ωB97X-D3(BJ) run on gaseous PdI2, name: palladium diiodide finished: central atom–ligand distance d(Pd–I) = 2.448 Å, bond angle ∠(I–Pd–I) = 85 degrees